DFT results

Formula; Space group; Case; Functional; Result
MnMo2CoGe2; #156; -; DFT-PBEsol; "average nearest-neighbor distance ⟨dNN⟩ 2.504 Å; a 4.257 Å; unit-cell parameter c 5.185 Å; avg. NN distance at the Mo site (14 neighbors) 2.781 Å"
In2GaAs3; #156; on the lattice of In2GaP3; DFT (LDA); "average nearest-neighbor distance ⟨dNN⟩ 2.434 Å; avg. NN distance at the As site (4 neighbors) 2.467 Å"
α-cesium lead bromide; -; +1.8% shear strain between [110] and [001]; DFT-PBEsol; "average nearest-neighbor distance ⟨dNN⟩ 3.171 Å; shortest Pb–neighbor distance in the first coordination shell 2.933 Å; maximum first-shell Pb–neighbour separation r_max 2.933 Å"
Cd4Se3Te; Cm; +3.38% shear strain between [010] and [100]; DFT-r2SCAN; "average nearest-neighbor distance ⟨dNN⟩ 2.676 Å; shortest Cd–neighbor distance in the first coordination shell 2.646 Å; maximum first-shell Cd–neighbour separation r_max 2.827 Å"
Hf4S4Te3Se; -; sheet, on the lattice of Ti4S4Te3Se; DFT (LDA); "average nearest-neighbor distance ⟨dNN⟩ 2.564 Å; height difference Δz between the highest and lowest atoms 3.489 Å; average distance from the Hf site to its first coordination shell 2.590 Å"
mu-Nb7Co6; -; +1% uniaxial strain along [0001], other dimensions held; DFT-PBEsol; "average nearest-neighbor distance ⟨dNN⟩ 2.527 Å; shortest Nb–neighbor distance in the first coordination shell 2.504 Å; maximum first-shell Nb–neighbour separation r_max 3.127 Å"
W2GeSi3; #38; +2% uniaxial strain along [100], other dimensions held; DFT-PBE; "average nearest-neighbor distance ⟨dNN⟩ 2.627 Å; shortest W–neighbor distance in the first coordination shell 2.629 Å; maximum first-shell W–neighbour separation r_max 2.723 Å"
SnGe; #51; +1.6% uniaxial strain along [100], other dimensions held; DFT-PBEsol; "average nearest-neighbor distance ⟨dNN⟩ 2.606 Å; shortest Sn–neighbor distance in the first coordination shell 2.656 Å; maximum first-shell Sn–neighbour separation r_max 2.793 Å"
Ga2B2N3As; Pmm2; on the lattice of Al2B2N3As; rVV10; "average nearest-neighbor distance ⟨dNN⟩ 1.698 Å; avg. NN distance at the Ga site (3 neighbors) 1.766 Å"
ZrS2; -; sheet; DFT-PBE; "average nearest-neighbor distance ⟨dNN⟩ 2.574 Å; height difference Δz between the highest and lowest atoms 2.899 Å; a 3.684 Å; avg. NN distance at the Zr site (6 neighbors) 2.574 Å"
Zr3Ge3N8; Imm2; +2% uniaxial strain along [001], other dimensions held; DFT-PBE; "average nearest-neighbor distance ⟨dNN⟩ 1.992 Å; shortest Zr–neighbor distance in the first coordination shell 2.060 Å; maximum first-shell Zr–neighbour separation r_max 2.308 Å"
TlCaCl3; Pm-3m; on the lattice of CsCaCl3; DFT (LDA); "average nearest-neighbor distance ⟨dNN⟩ 2.842 Å; avg. NN distance at the Tl site (12 neighbors) 3.712 Å"